With r²SCAN, we obtain for an In atom (bonded to 5 O; 3.90 Å from the defect) at interstitial H (charge -1; as H on metal; nearest metals In at 1.9 Å, In at 2.0 Å, Zn at 2.2 Å, Ga at 3.2 Å and Zn at 3.3 Å) in a-InGaZnO₄ at a low density of 5.53 g/cm³ (remark: not checked against measurements; a learned potential made the glass; usually not the lowest form at this charge; without the cell's charged background, about 0.2 eV higher per unit of positive charge; with the core hole its sign may differ) an initial-state In 1s binding-energy shift (relative to its element's mean in the defect-free film) of 0.09 eV and an initial-state In 1s binding-energy shift (relative to the same atom without the defect) of -0.10 eV.

Calculations on an In atom (bonded to 5 O; 3.56 Å from the defect) at an O vacancy holding one H (charge -1; as H on metal; the missing O was bonded to 3 In and 1 Ga; nearest metals In at 2.0 Å, Ga at 2.1 Å, In at 2.5 Å, In at 3.3 Å and In at 3.6 Å) in amorphous InGaO_x (In/Ga = 3/1) with r²SCAN (remark: not checked against measurements; a learned potential made the glass; it may ionize in a larger cell; metals trap two of the electrons, and in HSE06 such forms are almost never as stable as charge +1; includes a lasting rearrangement of the glass; without the cell's charged background, about 0.2 eV higher per unit of positive charge; with the core hole its sign may differ) yield an initial-state In 1s binding-energy shift (relative to its element's mean in the defect-free film) of 0.28 eV and an initial-state In 1s binding-energy shift (relative to the same atom without the defect) of 0.20 eV.

Calculations on an In atom (bonded to 6 O; 2.59 Å from the defect) at interstitial H (charge +1; as a hydroxyl; nearest metals Zn at 2.3 Å, In at 2.6 Å, In at 2.7 Å, In at 2.7 Å and Zn at 3.0 Å) in In-Ga-Zn oxide (amorphous, 5:1:3 metal atomic ratio) with r²SCAN (remark: not checked against measurements; a learned potential made the glass; without the cell's charged background, about 0.2 eV higher per unit of positive charge; with the core hole its sign may differ) yield an initial-state In 1s binding-energy shift (relative to its element's mean in the defect-free film) of 0.39 eV and an initial-state In 1s binding-energy shift (relative to the same atom without the defect) of 0.29 eV.

Calculations on an In atom (bonded to 5 O and 1 H; to 6 O without the defect; 1.98 Å from the defect) at an O vacancy holding one H (charge +1; as H on metal; the missing O was bonded to 3 In; nearest metals In at 2.0 Å, In at 2.1 Å, In at 2.2 Å, In at 3.2 Å and Ga at 3.6 Å) in In-Ga-Zn oxide (amorphous, 3:1:1 metal atomic ratio) with r²SCAN (remark: not checked against measurements; a learned potential made the glass; without the cell's charged background, about 0.2 eV higher per unit of positive charge; with the core hole its sign may differ) yield an initial-state In 1s binding-energy shift (relative to its element's mean in the defect-free film) of 0.17 eV and an initial-state In 1s binding-energy shift (relative to the same atom without the defect) of 0.58 eV.

Calculations on an In atom (bonded to 7 O; 3.99 Å from the defect) at interstitial H (charge +1; as a hydroxyl; nearest metals Zn at 2.2 Å, In at 2.6 Å, In at 2.7 Å, In at 2.8 Å and In at 2.9 Å) in In-Ga-Zn oxide (amorphous, 10:1:1 metal atomic ratio) with r²SCAN (remark: not checked against measurements; a learned potential made the glass; without the cell's charged background, about 0.2 eV higher per unit of positive charge; with the core hole its sign may differ) yield an initial-state In 1s binding-energy shift (relative to its element's mean in the defect-free film) of 0.03 eV and an initial-state In 1s binding-energy shift (relative to the same atom without the defect) of -0.02 eV.

Calculations on an In atom (with a share of the trapped electrons; neighbours O at 2.19, 2.20, 2.23 and 2.25 Å; nearest metal In at 2.89 Å; 4.91 Å from the defect) at interstitial H (charge -1; as a hydroxyl; nearest metals Ga at 2.4 Å, Ga at 2.7 Å, In at 2.7 Å, Ga at 2.8 Å and Ga at 3.1 Å) in In-Ga-Zn oxide (amorphous, 2:1:1 metal atomic ratio) with r²SCAN (remark: not checked against measurements; a learned potential made the glass; the structure isn't a minimum in HSE06; it may ionize in a larger cell; metals trap two of the electrons, and in HSE06 such forms are almost never as stable as charge +1; without the cell's charged background, about 0.2 eV higher per unit of positive charge; with the core hole its sign may differ) yield an initial-state In 1s binding-energy shift (relative to its element's mean in the defect-free film) of 0.12 eV and an initial-state In 1s binding-energy shift (relative to the same atom without the defect) of -0.43 eV.

With r²SCAN, we obtain for an In atom (bonded to 5 O; 3.64 Å from the defect) at an O vacancy holding one H (charge +1; as H on metal; the missing O was bonded to 4 In; nearest metals In at 2.1 Å, In at 2.2 Å, In at 2.3 Å, Ga at 3.3 Å and In at 3.6 Å) in amorphous InGaO_x (In/Ga = 1/2) (remark: not checked against measurements; a learned potential made the glass; without the cell's charged background, about 0.2 eV higher per unit of positive charge; with the core hole its sign may differ) an initial-state In 1s binding-energy shift (relative to its element's mean in the defect-free film) of -0.06 eV and an initial-state In 1s binding-energy shift (relative to the same atom without the defect) of 0.09 eV.

With r²SCAN, we obtain for an In atom (bonded to 5 O; 3.66 Å from the defect) at an O vacancy holding two H (charge +2; as one H on metal and a hydroxyl; the missing O was bonded to 3 In; nearest metals In at 2.0 Å, In at 2.3 Å, In at 2.6 Å, In at 2.9 Å and In at 3.3 Å) in In-Ga-Zn oxide (amorphous, 5:1:6 metal atomic ratio) (remark: not checked against measurements; a learned potential made the glass; without the cell's charged background, about 0.2 eV higher per unit of positive charge; with the core hole its sign may differ) an initial-state In 1s binding-energy shift (relative to its element's mean in the defect-free film) of 0.41 eV and an initial-state In 1s binding-energy shift (relative to the same atom without the defect) of 0.10 eV.

Calculations on an In atom (with a share of the trapped electrons; neighbours O at 2.13, 2.24 and 2.26 Å; nearest metal Zn at 2.66 Å; 2.48 Å from the defect) at interstitial H (charge -1; as a hydroxyl; nearest metals Zn at 2.4 Å, Zn at 2.4 Å, In at 2.5 Å, In at 2.6 Å and Zn at 3.4 Å) in amorphous InZnO_x (In/Zn = 1/3) with r²SCAN (remark: not checked against measurements; a learned potential made the glass; it may ionize in a larger cell; metals trap two of the electrons, and in HSE06 such forms are almost never as stable as charge +1; without the cell's charged background, about 0.2 eV higher per unit of positive charge; with the core hole its sign may differ) yield an initial-state In 1s binding-energy shift (relative to its element's mean in the defect-free film) of 0.25 eV and an initial-state In 1s binding-energy shift (relative to the same atom without the defect) of -0.09 eV.

Calculations on an In atom (bonded to 5 O; 2.58 Å from the defect) at interstitial H (charge +1; as a hydroxyl; nearest metals In at 2.6 Å, In at 2.6 Å, In at 2.9 Å, In at 3.0 Å and In at 3.2 Å) in a-In₂O₃ with r²SCAN (remark: not checked against measurements; a learned potential made the glass; without the cell's charged background, about 0.2 eV higher per unit of positive charge; with the core hole its sign may differ) yield an initial-state In 1s binding-energy shift (relative to its element's mean in the defect-free film) of -0.02 eV and an initial-state In 1s binding-energy shift (relative to the same atom without the defect) of 0.24 eV.

With r²SCAN, we obtain for an In atom (bonded to 7 O; 3.31 Å from the defect) at an O vacancy (charge +2; the missing O was bonded to 3 In; nearest metals In at 1.9 Å, In at 2.3 Å, In at 2.4 Å, In at 3.1 Å and Ga at 3.2 Å) in amorphous InGaO_x (In/Ga = 1/1) (remark: not checked against measurements; a learned potential made the glass; without the cell's charged background, about 0.2 eV higher per unit of positive charge; with the core hole its sign may differ) an initial-state In 1s binding-energy shift (relative to its element's mean in the defect-free film) of 0.17 eV and an initial-state In 1s binding-energy shift (relative to the same atom without the defect) of 0.05 eV.

With r²SCAN, we obtain for an In atom (bonded to 6 O; 3.18 Å from the defect) at interstitial H (charge -1; as H on metal; nearest metals In at 1.8 Å, Zn at 2.3 Å, Zn at 2.6 Å, Zn at 2.7 Å and In at 3.2 Å) in amorphous InZnO_x (In/Zn = 1/1) (remark: not checked against measurements; a learned potential made the glass; usually not the lowest form at this charge; without the cell's charged background, about 0.2 eV higher per unit of positive charge; with the core hole its sign may differ) an initial-state In 1s binding-energy shift (relative to its element's mean in the defect-free film) of -0.42 eV and an initial-state In 1s binding-energy shift (relative to the same atom without the defect) of 0.21 eV.